First-principles data

We ran r2SCAN+rVV10 on Nb2WTe6 (space group C2/m) and found that its nearest-neighbour Nb–Te distance is 2.65 Å and its nearest-neighbour W–Te distance is 2.80 Å. We ran DFT-r2SCAN on filled β-Mn-type Mo₃Rh₂N and found that its nearest-neighbour Mo–N distance is 2.13 Å and its NN Rh–Rh separation is 2.56 Å. When cubic La₆Mg₂₃C (space group Fm3̄m, cubic) is calculated with DFT-r2SCAN, the nearest-neighbour La–C distance is 2.68 Å and the NN Mg–Mg separation is 2.97 Å. When Ba2CeNiO5 (space group Cmc21) is calculated with r2SCAN+U, the nearest-neighbour Ni–O distance is 1.92 Å, the nearest-neighbour Ce–O distance is 2.12 Å and the nearest-neighbour Ba–O distance is 2.62 Å. When monoclinic C₁₄H₂₂O₂ (space group P2₁, monoclinic) is calculated with r2SCAN+rVV10, the nearest-neighbour H–O distance is 0.97 Å, the nearest-neighbour C–H distance is 1.09 Å, the nearest-neighbour C–O distance is 1.22 Å and the NN C–C separation is 1.50 Å. When monoclinic CePSe (space group C2/m, monoclinic) is calculated with DFT-r2SCAN, the NN P–P separation is 2.24 Å and the nearest-neighbour Ce–Se distance is 2.94 Å. We ran r2SCAN+rVV10 on orthorhombic Ba₅Bi₄ (space group Cmce, orthorhombic) and found that its NN Bi–Bi separation is 3.07 Å and its nearest-neighbour Ba–Bi distance is 3.54 Å. We ran DFT-r2SCAN on B2 LuZn (space group Pm-3m) and found that its nearest-neighbour Lu–Zn distance is 3.00 Å. When rhombohedral Ti₂Se₃ (space group R3̄c, rhombohedral) is calculated with DFT-r2SCAN, the nearest-neighbour Ti–Se distance is 2.57 Å. When ZrVMn (space group Imma) is calculated with DFT-r2SCAN, the NN V–V separation is 2.58 Å, the nearest-neighbour V–Mn distance is 2.59 Å and the nearest-neighbour Zr–V distance is 3.01 Å. We ran r2SCAN+U on monoclinic Cs₃CuCd₂F₉ (space group C2/m, monoclinic) and found that its nearest-neighbour Cu–F distance is 1.96 Å, its nearest-neighbour Cd–F distance is 2.19 Å and its nearest-neighbour Cs–F distance is 2.98 Å. We ran DFT-r2SCAN on hexagonal Zr₃Ni₂AuZn₃ (space group P6̄2m, hexagonal) and found that its nearest-neighbour Ni–Zn distance is 2.56 Å, its nearest-neighbour Au–Zn distance is 2.60 Å and its nearest-neighbour Zr–Ni distance is 2.73 Å. We ran DFT-r2SCAN on tetragonal KNaWO₂F₄ (space group P4/nmm, tetragonal) and found that its nearest-neighbour W–O distance is 1.76 Å, its nearest-neighbour W–F distance is 1.93 Å, its nearest-neighbour Na–O distance is 2.25 Å and its nearest-neighbour K–F distance is 2.88 Å. We ran DFT-r2SCAN on tetragonal YRhPdSi₂ (space group I4̄m2, tetragonal) and found that its NN Si–Si separation is 2.36 Å, its nearest-neighbour Pd–Si distance is 2.43 Å, its nearest-neighbour Rh–Si distance is 2.43 Å and its nearest-neighbour Y–Si distance is 3.10 Å. We ran DFT-r2SCAN on rhombohedral SrAg₃S₃ (space group R3̄, rhombohedral) and found that its nearest-neighbour Ag–S distance is 2.53 Å and its nearest-neighbour Sr–S distance is 3.00 Å. When rhombohedral CsMo₆Se₇ (space group R3̄, rhombohedral) is calculated with DFT-r2SCAN, the nearest-neighbour Mo–Se distance is 2.53 Å and the nearest-neighbour Cs–Se distance is 3.64 Å. We ran r2SCAN+rVV10 on SrHgSnS4 (space group Ama2) and found that its nearest-neighbour Sn–S distance is 2.35 Å, its nearest-neighbour Hg–S distance is 2.44 Å and its nearest-neighbour Sr–S distance is 3.06 Å. When tetragonal MnRuIr₂ (space group I4/mmm, tetragonal) is calculated with DFT-r2SCAN, the NN Ir–Ir separation is 2.69 Å and the nearest-neighbour Mn–Ru distance is 2.69 Å. When Nb3PTe3 (space group P63/m) is calculated with DFT-r2SCAN, the nearest-neighbour Nb–P distance is 2.58 Å and the nearest-neighbour Nb–Te distance is 2.75 Å. When orthorhombic Mg₁₄ZnCoO₁₆ (space group Pmmm, orthorhombic) is calculated with r2SCAN+U, the nearest-neighbour Mg–O distance is 2.08 Å, the nearest-neighbour Co–O distance is 2.11 Å and the nearest-neighbour Zn–O distance is 2.11 Å. We ran DFT-r2SCAN on tetragonal K₂BiUO₆ (space group P4/m, tetragonal) and found that its nearest-neighbour U–O distance is 1.98 Å, its nearest-neighbour Bi–O distance is 2.08 Å and its nearest-neighbour K–O distance is 2.84 Å. When cubic Tl₂AgRhF₆ (space group Fm3̄m, cubic) is calculated with DFT-r2SCAN, the nearest-neighbour Rh–F distance is 1.99 Å, the nearest-neighbour Ag–F distance is 2.35 Å and the nearest-neighbour Tl–F distance is 3.07 Å. When orthorhombic La₃Ga₃Si₂ (space group Cmcm, orthorhombic) is calculated with DFT-r2SCAN, the NN Ga–Ga separation is 2.41 Å, the nearest-neighbour Ga–Si distance is 2.45 Å, the nearest-neighbour La–Ga distance is 3.09 Å and the nearest-neighbour La–Si distance is 3.13 Å. When orthorhombic Y₂AuSi (space group Amm2, orthorhombic) is calculated with DFT-r2SCAN, the nearest-neighbour Au–Si distance is 2.72 Å, the nearest-neighbour Y–Au distance is 3.01 Å and the nearest-neighbour Y–Si distance is 3.01 Å.